HSE06 predicts that hydrogen interstitial close to the amorphous Al2O3/amorphous SiO2 interface (depth of 0.7 Å in amorphous SiO2 from interface 1, 1 O neighbor(s) in charge state +1, 2 Al neighbor(s) in charge state -1) (remark: one site in one model; a metastable level; this method missed its lab check) has a (+1/0) charge transition level above the VBM of amorphous Al2O3 of 5.32 eV, a CTL (+1/0) depth below the a-Al2O3 CBM of 0.12 eV, a (+1/0) charge transition level above the VBM of amorphous SiO2 of 5.84 eV and a CTL (+1/0) depth below the a-SiO2 CBM of 1.63 eV.